With r²SCAN, we obtain for CsRbAgBi (space group P2₁/m) an energy of formation of -0.42 eV per atom.